Simulation summary

compound, system, functional, C_Q(²⁵Mg) [MHz], N↑ − N↓ in the atom's Voronoi cell [electrons]
diamond (C), "Sn_C-Mg_C complex, charge +1, spin 1/2, about Cs symmetry, nucleus: Mg with 9 C at 1.83 to 2.07 Å and 1 Sn at 2.26 Å, part of the defect, 3.71 Å from the atom with the most spin", DD-PBE0 on HSE06 geometries, -8.43, 0.016